According to PBEsol+SOC, Ag-site Ni in AgInSe2 (space group R-3m) (substitution level 1/7) (remark: doubtful: the moment doesn't fit the electron count, so bands are partly filled on this k-mesh) has a net spin magnetisation per cell of 1.916 μB, a maximum site-projected spin moment of 1.090 μB and a max. abs. orbital moment on a single atom of 0.128 μB.